Formula, Case, Method, Remark, Interatomic distance between bonded O and Si atoms [angstrom], O–Si(ads) bond length [angstrom]
amorphous SiO2 with 4.1 OH groups/nm², "surface O atom (bonded to Si, and to Si of the adsorbate; 0.4 Å below the adsorbate-free surface's top heavy atom) beside the adsorbed product of the step O-SiCl3* + H2O → O-SiCl2(OH)* + HCl (earlier: SiCl4 binds at O-H and loses Cl as HCl), at a coverage of 0.69/nm²", r2SCAN+rVV10, "one small patch, and a learned potential made the glass; the surface is metastable, as it has a lower form; the product may have lower forms", 1.62, 1.62